Simulation summary

Q: What does DFT (r2SCAN) give for C adatom over second-layer C, dangling bond backed by three Si, near the SiO2 interface on polar 4H-SiC (0.5 Å into the amorphous SiO2 from interface 1, the Si face, (0001), of 4H-SiC against SiO2, total charge +1, reaction: among the atoms of C-H + H in a bond of the channel, a step that breaks C-H, Si-C and Si-H and forms C-Si and C-H) (remark: one path at one site in one model; a more direct path may be much lower; only H's modes are counted; the same calculation in HSE06 missed its lab check)?
A: The zero-point correction to the forward barrier (with hydrogen) is -0.112 eV, the zero-point correction to the forward barrier (with deuterium) is -0.080 eV, the zero-point correction to the reverse barrier (with hydrogen) is -0.144 eV, the zero-point correction to the reverse barrier (with deuterium) is -0.102 eV, the zero-point correction to the reaction energy (with hydrogen) is 0.031 eV and the zero-point correction to the reaction energy (with deuterium) is 0.022 eV.

Task: estimate the DFT (r2SCAN) result for an N-Si2 dangling bond near the polar Al0.25Ga0.75N/Si3N4 interfaces (4.8 Å into the amorphous Si3N4 from interface 2, the N face, (000-1), of Al0.25Ga0.75N against Si3N4, total charge 0, reaction: N-H → bare N + H on a nearby anion) (remark: one path at one site in one model; only H's modes are counted; not checked against measurements).
Answer: zero-point correction to the forward barrier (with hydrogen) -0.125 eV, zero-point correction to the forward barrier (with deuterium) -0.088 eV, zero-point correction to the reverse barrier (with hydrogen) -0.142 eV, zero-point correction to the reverse barrier (with deuterium) -0.101 eV, zero-point correction to the reaction energy (with hydrogen) 0.018 eV and zero-point correction to the reaction energy (with deuterium) 0.012 eV

Task: estimate the DFT (r2SCAN) result for a Ge dangling bond with mixed back-bonding (two Si, one Ge) near SiO2-covered relaxed Si0.5Ge0.5(001) (0.9 Å into the Si0.5Ge0.5 from interface 1, total charge 0, reaction: Ge• + H2S → Ge-SH + H) (remark: one path at one site in one model; the released atom ends up bonded, not free; the top is that of the reactants' approach, before the bond breaks; r2SCAN's zero-point terms may not suit the hybrids; only H's modes are counted, with one too many at the saddle; not checked against measurements).
Answer: zero-point correction to the forward barrier (with hydrogen) 0.004 eV, zero-point correction to the forward barrier (with deuterium) 0.003 eV, zero-point correction to the reverse barrier (with hydrogen) 0.066 eV, zero-point correction to the reverse barrier (with deuterium) 0.046 eV, zero-point correction to the reaction energy (with hydrogen) -0.062 eV and zero-point correction to the reaction energy (with deuterium) -0.044 eV

Task: estimate the DFT (r2SCAN) result for a germanium dangling bond back-bonded to three germanium atoms near the interface of GeO2 with Ge(001) (1.5 Å into the Ge from interface 2, total charge 0, reaction: Ge• + NH3 → Ge-NH2 + H) (remark: one path at one site in one model; the bonds that change differ from those named; the released atom ends up bonded, not free; only H's modes are counted, with one too many at the saddle; not checked against measurements).
Answer: zero-point correction to the forward barrier (with hydrogen) -0.168 eV, zero-point correction to the forward barrier (with deuterium) -0.119 eV, zero-point correction to the reverse barrier (with hydrogen) -0.024 eV, zero-point correction to the reverse barrier (with deuterium) -0.017 eV, zero-point correction to the reaction energy (with hydrogen) -0.143 eV and zero-point correction to the reaction energy (with deuterium) -0.101 eV